Simulation summary

1. MgTa2N4 [Cmcm]: HSE06+SOC a-axis electrical conductivity per relaxation time σ/τ of the undoped material at 600 K 2.1e-05 ×10¹⁸ per Ω m s, a-axis electrical conductivity per relaxation time σ/τ of the undoped material at 900 K 0.0026 ×10¹⁸ per Ω m s, intrinsic σ/τ along b at 600 K 9.8e-06 ×10¹⁸ per Ω m s, intrinsic σ/τ along b at 900 K 0.0014 ×10¹⁸ per Ω m s, relaxation-time-normalized electrical conductivity of the undoped crystal parallel to the c axis at 600 K 8.5e-06 ×10¹⁸ per Ω m s, relaxation-time-normalized electrical conductivity of the undoped crystal parallel to the c axis at 900 K 0.00097 ×10¹⁸ per Ω m s
2. Ag4CdSi2S7 [Cc]: r2SCAN+SOC intrinsic σ/τ along the most conductive axis at 900 K 0.00021 ×10¹⁸ per Ω m s, undoped electrical conductivity normalised by relaxation time τ (second principal axis, 900 K) 0.00017 ×10¹⁸ per Ω m s, undoped σ/τ along the least conducting axis at 900 K 0.00016 ×10¹⁸ per Ω m s